Ca2Zn3Al (Fmmm) by r2SCAN => mean Bader charge (Ca) 1.36 e, mean Bader charge (Zn) -0.85 e, mean Bader charge (Al) -0.18 e
MgAu7 (Fm-3m) by r2SCAN => mean Bader charge (Mg) 1.63 e, mean Bader charge (Au) -0.23 e
Ba2RhPt3Ga4 (P-4m2) by r2SCAN => mean Bader charge (Ba) 1.29 e, mean Bader charge (Rh) -0.61 e, mean Bader charge (Pt) -1.23 e, mean Bader charge (Ga) 0.43 e
TiW5 (Cmmm) by r2SCAN => mean Bader charge (Ti) 1.27 e, mean Bader charge (W) -0.25 e
CsGeVF6 (P1) by r2SCAN+U => mean Bader charge (Cs) 0.95 e, mean Bader charge (Ge) 1.52 e, mean Bader charge (V) 2.08 e, mean Bader charge (F) -0.76 e
Nb6SnSb (Amm2) by r2SCAN => mean Bader charge (Nb) 0.33 e, mean Bader charge (Sn) -0.90 e, mean Bader charge (Sb) -1.07 e
Ag2HgSnTe2S2 (Fmm2) by r2SCAN+rVV10 => mean Bader charge (Ag) 0.30 e, mean Bader charge (Hg) 0.36 e, mean Bader charge (Sn) 1.18 e, mean Bader charge (Te) -0.31 e, mean Bader charge (S) -0.76 e
Ta2VRu (P4/mmm) by r2SCAN => mean Bader charge (Ta) 0.57 e, mean Bader charge (V) 0.40 e, mean Bader charge (Ru) -1.54 e
Ti6SnSb (Pm-3) by r2SCAN => mean Bader charge (Ti) 0.60 e, mean Bader charge (Sn) -1.78 e, mean Bader charge (Sb) -1.80 e
Sc4Nb2Sn3C3 (C2/c) by r2SCAN => mean Bader charge (Sc) 1.59 e, mean Bader charge (Nb) 1.33 e, mean Bader charge (Sn) -0.93 e, mean Bader charge (C) -2.08 e
Rb2HgBr (Cmcm) by r2SCAN+rVV10 => mean Bader charge (Rb) 0.76 e, mean Bader charge (Hg) -0.66 e, mean Bader charge (Br) -0.86 e
Y2ScPdO (P4/mmm) by r2SCAN => mean Bader charge (Y) 1.50 e, mean Bader charge (Sc) 1.28 e, mean Bader charge (Pd) -2.71 e, mean Bader charge (O) -1.58 e
Ba2AlH7 (C2/c) by r2SCAN => mean Bader charge (Ba) 1.47 e, mean Bader charge (Al) 2.34 e, mean Bader charge (H) -0.75 e
Ta4Ga2C (Pbam) by r2SCAN => mean Bader charge (Ta) 0.87 e, mean Bader charge (Ga) -0.70 e, mean Bader charge (C) -2.06 e
MoFePt2 (I4/mmm) by r2SCAN => mean Bader charge (Mo) 0.96 e, mean Bader charge (Fe) 0.61 e, mean Bader charge (Pt) -0.78 e
TaV5C4 (C2/m) by r2SCAN => mean Bader charge (Ta) 1.96 e, mean Bader charge (V) 1.11 e, mean Bader charge (C) -1.87 e
Ce2Th3O9 (I-4m2) by r2SCAN+U => mean Bader charge (Ce) 2.06 e, mean Bader charge (Th) 2.77 e, mean Bader charge (O) -1.38 e
BaIr4Si4 (I4/m) by r2SCAN => mean Bader charge (Ba) 1.35 e, mean Bader charge (Ir) -1.94 e, mean Bader charge (Si) 1.60 e
Ti5Sb3Se (P6_3/mcm) by r2SCAN => mean Bader charge (Ti) 1.16 e, mean Bader charge (Sb) -1.51 e, mean Bader charge (Se) -1.27 e
Ca3P2 (Ia-3) by r2SCAN+rVV10 => mean Bader charge (Ca) 1.43 e, mean Bader charge (P) -2.14 e
NiCu (Pnma) by r2SCAN => mean Bader charge (Ni) -0.02 e, mean Bader charge (Cu) 0.02 e
Y8AuAs3Te4 (R-3m) by r2SCAN+rVV10 => mean Bader charge (Y) 1.74 e, mean Bader charge (Au) -2.25 e, mean Bader charge (As) -1.97 e, mean Bader charge (Te) -1.44 e
TiMnCoPt (F-43m) by r2SCAN => mean Bader charge (Ti) 1.54 e, mean Bader charge (Mn) 0.71 e, mean Bader charge (Co) -0.38 e, mean Bader charge (Pt) -1.86 e
Cu2CoGa (P4/mmm) by r2SCAN => mean Bader charge (Cu) -0.13 e, mean Bader charge (Co) 0.05 e, mean Bader charge (Ga) 0.21 e
In5Ga4 (C2/m) by r2SCAN => mean Bader charge (In) 0.17 e, mean Bader charge (Ga) -0.21 e
Hf4NbAl3 (P4/mmm) by r2SCAN => mean Bader charge (Hf) 0.78 e, mean Bader charge (Nb) -0.71 e, mean Bader charge (Al) -0.80 e
C21H15FO2 (P2_1) by r2SCAN+rVV10 => mean Bader charge (C) 0.10 e, mean Bader charge (H) 0.07 e, mean Bader charge (O) -1.16 e, mean Bader charge (F) -0.70 e
Tl3HgZn2F9 (P-3m1) by r2SCAN => mean Bader charge (Tl) 0.89 e, mean Bader charge (Hg) 1.31 e, mean Bader charge (Zn) 1.52 e, mean Bader charge (F) -0.78 e
InAlCrF6 (C2) by r2SCAN+U => mean Bader charge (In) 0.98 e, mean Bader charge (Al) 2.63 e, mean Bader charge (Cr) 1.60 e, mean Bader charge (F) -0.87 e
CuSb2 (Pnnm) by r2SCAN => mean Bader charge (Cu) -0.14 e, mean Bader charge (Sb) 0.07 e
Ca2RhSn2 (C2/m) by r2SCAN => mean Bader charge (Ca) 1.38 e, mean Bader charge (Rh) -1.26 e, mean Bader charge (Sn) -0.75 e
ScPTe (Pmm2) by r2SCAN+rVV10 => mean Bader charge (Sc) 1.63 e, mean Bader charge (P) -0.64 e, mean Bader charge (Te) -0.99 e